Calculated properties

We ran DFT (PBE) on TiHfGaCuO6 in No. 146 (with the lattice vectors of CuAlHfTiO6) and found that its computed smallest direct gap is 1.107 eV.

When GeSi2O6 in C2 (-1.5% biaxial strain in the (001) plane) is calculated with PBE+D3, the computed smallest direct gap is 4.931 eV.